Calculated properties

At the transition-state theory on r²SCAN+rVV10 (no better than guessing on published processes) level, the initial uptake of SiH4 with no inhibitor on bare Si0.5Ge0.5(100), with buckled dimers (p(2×2)) versus amorphous SiO2 with 4.1 OH per nm² (precursor at 10 Pa) (remark: this method missed its lab check on sticking probabilities; first steps on ideal surfaces, not a film's selectivity; one patch of a glass that a learned potential made; the slab has a lower form; this approach missed its lab check on selectivity) shows a log10 of the uptake rate on bare SiGe over that on SiO2 (400 °C) of 8.8 and a log10 of the uptake rate on bare SiGe over that on SiO2 (500 °C) of 7.3.